First-principles data

Formula  Symmetry  Case  Theory  Remark  Result
HfZrO4 (hafnium zirconium oxide)  Pc  Al on the Zr site neighboring Ti on the Hf site, ferroelectric orthorhombic phase with alternating (001) planes of Hf and Zr, q = -1  DFT-r2SCAN  -  Bader effective charge of an individual O atom at a distance of 1.3 Å from the defect center -1.22 e; Bader effective charge of an individual O atom at a distance of 1.7 Å from the defect center -1.42 e; Bader effective charge of an individual O atom at a distance of 2.3 Å from the defect center -1.27 e; Bader effective charge of an individual O atom at a distance of 2.4 Å from the defect center -1.43 e; O QTAIM charge (single atom, 2.6 Å from the defect centre, lower-valued of 2 site types there) -1.42 e; Bader charge on a single O atom at 2.6 Å from the defect centre, the higher of 2 distinct values there -1.26 e
clean MgO(100) slab  -  surface O atom (bonded to 4 Mg, and to Si of the adsorbate; 0.6 Å above the adsorbate-free surface's top heavy atom) beside intact adsorbed SiHCl3, adsorbed at an areal density of 0.71/nm²  r2SCAN on r2SCAN+rVV10 geometries  a bond of the surface opens  atoms-in-molecules (AIM) charge on O in the ground state -1.68 e; QTAIM charge of O in the presence of the core hole, including the hole's charge -0.98 e
monoclinic HfO2  P2_1/c  Nb on the Hf site neighboring an O-site vacancy, charge +1, on the O site with 4 Hf at 2.14 to 2.25 Å, atom: O with 1 Nb at 1.93 Å and 2 Hf at 2.13 to 2.19 Å, 1.9 Å from the defect  DFT-r2SCAN  the vacancy's electrons may be shared out unevenly  QTAIM atomic charge of O in the ground state -1.23 e; change in O Bader charge relative to the perfect crystal 0.06 e
OH-terminated m-ZrO2(001) (7.5 bridging OH nm⁻²)  -  surface O atom (bonded to H and 2 Zr, and to Al of the adsorbate; 0.1 Å above the adsorbate-free surface's top heavy atom) beside the adsorbed product of the step O-H* + AlCl3 → O-AlCl2* + HCl, adsorbed at an areal density of 0.93/nm²  r2SCAN on r2SCAN+rVV10 geometries  the product may have lower forms  atoms-in-molecules (AIM) charge on O in the ground state -1.41 e; QTAIM charge of O in the presence of the core hole, including the hole's charge -0.89 e